{"formula": "free-standing (111) slab of polar orthorhombic (Pca21) Hf0.5Zr0.5O2 with 5 cation layers", "case": "adsorbate-free, polar along c, Hf and Zr ordered in alternate layers", "xc": "r2SCAN+rVV10", "remark": "not checked against measurements", "mean bond length of O bound to 2 cations (at the polarization's positive face) [Å]": 2.05, "mean Bader charge of O bound to 2 cations (at the polarization's positive face) [e]": -1.30, "mean bond length of O bound to 3 cations (at the polarization's positive face) [Å]": 2.15, "mean Bader charge of O bound to 3 cations (at the polarization's positive face) [e]": -1.34, "mean bond length of O bound to 4 cations (at the polarization's positive face) [Å]": 2.18, "mean Bader charge of O bound to 4 cations (at the polarization's positive face) [e]": -1.35}